Calculated properties

Within RPBE, TaSSe (P6₃mc) (remark: doubtful) is found to have a density of states within about 0.4 eV of the Fermi energy of 0.626 states/eV per atom.
AlZr₆SiC₄ (P6̄m2) was studied in PBE, where its density of states within about 0.4 eV of the Fermi energy equals 0.288 states/eV per atom.
Within PBE, SiMo4Ge7 (Pm) (+1% biaxial strain in the (001) plane, other dimensions held) is found to have a density of states within about 0.4 eV of the Fermi energy of 0.153 states/eV per atom, a total energy per atom referenced to zero strain of 3.619 meV per atom and an average of the two in-plane principal stresses (tension taken as positive) of 3.619 GPa.
Within PBEsol, Sb₃O₇F (Cmmm) ((010)-plane biaxial strain: +1%) is found to have a density of states within about 0.4 eV of the Fermi energy of 0.115 states/eV per atom.
ReMo₃S₅Se₃ (Cm) ((100)-plane biaxial strain: +2.4%, cell clamped out of plane) was studied in PBE+D3(BJ) (remark: doubtful), where its density of states within about 0.4 eV of the Fermi energy equals 0.275 states/eV per atom.
B2 MnPd (Pm-3m) (+1.5% biaxial strain in the (001) plane) was studied in SCAN, where its density of states within about 0.4 eV of the Fermi energy equals 0.423 states/eV per atom.
Fe₂CoO₄ (Fd3̄m) was studied in PBE, where its density of states within about 0.4 eV of the Fermi energy equals 0.764 states/eV per atom, its near-EF spin polarization equals -95.25 % and its largest atomic spin magnetic moment equals 2.263 μB.
CaFe2S4 (I41/amd) (at 9 GPa) was studied in PBEsol (remark: doubtful: the average over energy may be far from the value at the Fermi level itself, and can even change the other way), where its density of states within about 0.4 eV of the Fermi energy equals 0.584 states/eV per atom.
Within PBEsol, MnMgOTe (Pm) is found to have a density of states within about 0.4 eV of the Fermi energy of 0.352 states/eV per atom, a near-EF spin polarization of 4.17 % and a largest atomic spin magnetic moment of 4.318 μB.
Within PBEsol, Ru₆LaLuSi₄ (P6/mmm) (at 4.5 GPa) is found to have a density of states within about 0.4 eV of the Fermi energy of 0.787 states/eV per atom.
Within PBE, Fe₂SSe (P2₁/m) is found to have a density of states within about 0.4 eV of the Fermi energy of 0.651 states/eV per atom and a largest atomic spin magnetic moment of 2.609 μB.
In₂Mg₂Ba₄Si₃Ge (Fmm2) (under uniaxial strain of +1% in the [001] direction) was studied in PBEsol, where its density of states within about 0.4 eV of the Fermi energy equals 0.487 states/eV per atom, its total energy per atom referenced to zero strain equals 0.769 meV per atom and its tension-positive uniaxial stress equals 0.834 GPa.
Within PBE, NbTaC₂ (P6̄) (using the TaNbN₂ cell parameters) is found to have a density of states within about 0.4 eV of the Fermi energy of 0.575 states/eV per atom.
Ti₂LiO₄ spinel was studied in PBEsol+U, where its density of states within about 0.4 eV of the Fermi energy equals 0.317 states/eV per atom.
VCuNaO₄ (Cmcm) was studied in PBE, where its density of states within about 0.4 eV of the Fermi energy equals 0.453 states/eV per atom and its largest atomic spin magnetic moment equals 0.001 μB.
MoVS4 (P-3m1) was studied in PBE+D3(BJ), where its density of states within about 0.4 eV of the Fermi energy equals 0.267 states/eV per atom, its near-EF spin polarization equals -19.07 % and its largest atomic spin magnetic moment equals 0.712 μB.
Within r2SCAN, In2Ga3AlP6 (Cm) (at 6 GPa) (remark: doubtful: the average over energy may be far from the value at the Fermi level itself, and can even change the other way) is found to have a density of states within about 0.4 eV of the Fermi energy of 0.242 states/eV per atom.
Within PBEsol, Ta₅Zr₂TiSi₄ (Cmm2) (under uniaxial strain of -2% in the [010] direction) is found to have a density of states within about 0.4 eV of the Fermi energy of 0.583 states/eV per atom, a total energy per atom referenced to zero strain of 6.208 meV per atom and a tension-positive uniaxial stress of -6.252 GPa.
Within PBE, Zr₅Se₆Te₄ (P3m1) is found to have a density of states within about 0.4 eV of the Fermi energy of 0.244 states/eV per atom.
Within PBE, Co₆GeSi₅ (Pmm2) (under uniaxial strain of -2.25% in the [001] direction) is found to have a density of states within about 0.4 eV of the Fermi energy of 0.688 states/eV per atom, a near-EF spin polarization of -4.02 % and a largest atomic spin magnetic moment of 0.418 μB.
Within WC, Fe₈WHf₃ (P3m1) is found to have a density of states within about 0.4 eV of the Fermi energy of 1.192 states/eV per atom, a near-EF spin polarization of -5.17 % and a largest atomic spin magnetic moment of 1.629 μB.
Mn₂AsCl (P4mm) ((001)-plane biaxial strain: -1.2%) was studied in PBE (remark: doubtful), where its density of states within about 0.4 eV of the Fermi energy equals 0.269 states/eV per atom.
Within PBE, Mo₄WTaP₆ (Pmm2) is found to have a density of states within about 0.4 eV of the Fermi energy of 0.398 states/eV per atom.
As measured, PtMn (P4/mmm) has an ordered moment of 4.3 μB (for Mn, atomically ordered). Within PBE, PtMn (P4/mmm) is found to have a density of states within about 0.4 eV of the Fermi energy of 0.527 states/eV per atom and a largest atomic spin magnetic moment of 3.448 μB.
Within PBE+D3(BJ), Tl₆Sb₅Bi (P4̄m2) (remark: doubtful) is found to have a density of states within about 0.4 eV of the Fermi energy of 0.224 states/eV per atom.
InVTe4 (P-6m2) (spins alternating (10-10) planes) was studied in PBE+D3(BJ), where its density of states within about 0.4 eV of the Fermi energy equals 0.751 states/eV per atom, its largest atomic spin magnetic moment equals 0.985 μB and its energy relative to the solution obtained from ferromagnetic initial spins equals 0.69 meV per V atom.
Within LDA, TaTiSi₄ (Pm) is found to have a density of states within about 0.4 eV of the Fermi energy of 0.400 states/eV per atom and an E − E(P21/m order, 67% unlike pairs) of -1.109 meV per atom.
Within PBEsol, Sn₅C₇Si₄ (P3m1) is found to have a density of states within about 0.4 eV of the Fermi energy of 0.273 states/eV per atom.
Hf5Pt3Si8 (Pm) (on the lattice of Ti5Pt3Si8) was studied in PBEsol, where its density of states within about 0.4 eV of the Fermi energy equals 0.354 states/eV per atom.
In the lab, CoS2 (Pa-3) shows an ordered moment of 0.9 μB (pyrite type, for Co, neutron diffraction and NMR). Within r2SCAN, pyrite CoS₂ is found to have a density of states within about 0.4 eV of the Fermi energy of 0.321 states/eV per atom, a near-EF spin polarization of 99.97 % and a largest atomic spin magnetic moment of 1.049 μB.
Within PBE+D3(BJ), MoWV₂S₈ (P6̄m2) is found to have a density of states within about 0.4 eV of the Fermi energy of 0.296 states/eV per atom, a near-EF spin polarization of -19.33 % and a largest atomic spin magnetic moment of 0.608 μB.
pyrite-type PtSb₂ (Pa3̄) ((001)-plane biaxial strain: +3%) was studied in r2SCAN, where its density of states within about 0.4 eV of the Fermi energy equals 0.192 states/eV per atom, its total energy per atom referenced to zero strain equals 32.54 meV per atom and its average of the two in-plane principal stresses (tension taken as positive) equals 7.018 GPa.